With r2SCAN+rVV10, we obtain for the (11-23) surface of Hg5Te4Se (space group R3m) an E_surf of 0.29 J/m².
Calculations on the (101) surface of Ag2Ga2TeS3 (space group C2) with r2SCAN+rVV10 (remark: perhaps lowered by a distortion) yield an E_surf of 0.55 J/m².
Calculations on δ-ATH(100) with r2SCAN+rVV10 yield an E_surf of 0.96 J/m².
Calculations on Mn2CoAl2B2(150) (space group Cmmm, No. 65) with r2SCAN meta-GGA yield an E_surf of 2.42 J/m².
Calculations on Ta5NiRu6(100) (space group Immm, No. 71) (no spin) with r2SCAN meta-GGA yield an E_surf of 2.60 J/m².
Calculations on the (21-30) surface of HfPdAs (space group P-62m) with r2SCAN meta-GGA yield an E_surf of 1.17 J/m².
With r2SCAN meta-GGA, we obtain for Fe6Ga(203) (space group C2/m, No. 12) an E_surf of 2.34 J/m².
Calculations on pyrite-type palladium dinitride(211) with r2SCAN meta-GGA yield an E_surf of 0.07 J/m².
With r2SCAN meta-GGA, we obtain for Ca3LaCr2Ti2O12(11-1) (space group P1, No. 1) an E_surf of 1.32 J/m².
Calculations on Sc2GeTe4(100) (space group C2/m, No. 12) with r2SCAN meta-GGA (remark: may be polar) yield an E_surf of 0.51 J/m².
Calculations on palmierite-type Ba3Nb2O8(10-11) (space group R-3m, No. 166) with r2SCAN meta-GGA yield an E_surf of 0.61 J/m².
Calculations on SeI3(20-1) (space group C2/m, No. 12) with r2SCAN+rVV10 yield an E_surf of 0.18 J/m².
With r2SCAN meta-GGA, we obtain for ZrPdSn(310) (space group F-43m, No. 216) an E_surf of 1.85 J/m².
Calculations on the (021) surface plane of F (elemental fluorine) (space group Cmce, No. 64) with r2SCAN+rVV10 yield an E_surf of 0.11 J/m².
Calculations on the (11-22) surface of TaMn3 (space group P3m1) with r2SCAN meta-GGA yield an E_surf of 2.29 J/m².
With r2SCAN meta-GGA, we obtain for Dy4NiZn(511) (space group F-43m, No. 216) (no spin) an E_surf of 1.20 J/m².
With r2SCAN meta-GGA, we obtain for Co2Sn(111) (space group Cmcm, No. 63) (remark: perhaps lowered by a distortion) an E_surf of 0.61 J/m².
Calculations on Mg2MnGa3(112) (space group Cmcm, No. 63) with r2SCAN meta-GGA yield an E_surf of 0.93 J/m².
Calculations on B1 lead monosulfide(311) with r2SCAN meta-GGA yield an E_surf of 0.32 J/m².
Calculations on the (121) surface of Sr2RuNbO6 (space group I4/m) with r2SCAN meta-GGA yield an E_surf of 1.41 J/m².
Calculations on Th4Pd15Cd(100) (space group P4/mmm, No. 123) with r2SCAN meta-GGA yield an E_surf of 1.58 J/m².
With r2SCAN meta-GGA, we obtain for hexagonal tricobalt nitride(0001) an E_surf of 1.82 J/m².
Calculations on the (331) surface of Co2ZrAl (space group Fm-3m) with r2SCAN meta-GGA yield an E_surf of 2.44 J/m².
Calculations on Ba2AgAu2(20-1) (space group C2/m, No. 12) with r2SCAN meta-GGA yield an E_surf of 0.44 J/m².